Calculated properties

Calculations on 6H-silicon carbide (P63mc, #186) (relaxed from P63mc) with PET-MAD-S 1.6 (machine-learned potential) yield an energy difference ΔE with respect to the zincblende phase of 3.00 meV per atom.
Calculations on w-boron arsenide with PET-OMat-S (machine-learned potential) yield an energy difference ΔE with respect to the zincblende phase of 9.80 meV per atom.
Calculations on wurtzite BeSe (P63mc) with PBE (remark: doubtful: it includes the strain energy of another functional's geometry) yield an energy difference ΔE with respect to the zincblende phase of 6.09 meV per atom.
With r²SCAN, we obtain for InP (indium phosphide) (R-3m, #166) an energy difference ΔE with respect to the zincblende phase of 127.9 meV per atom.
With PBEsol, we obtain for wurtzite boron phosphide an energy difference ΔE with respect to the zincblende phase of 9.52 meV per atom.
Calculations on wurtzite GaP (P63mc) with revPBE (remark: doubtful: it includes the strain energy of another functional's geometry) yield an energy difference ΔE with respect to the zincblende phase of 9.09 meV per atom.
Calculations on AlP (aluminum phosphide) (P-6m2, #187) with PET-OMat-S (machine-learned potential) yield an energy difference ΔE with respect to the zincblende phase of 499.8 meV per atom.
Calculations on layered hexagonal AlN (P63/mmc) with revPBE+D3(BJ) yield an energy difference ΔE with respect to the zincblende phase of 57.67 meV per atom.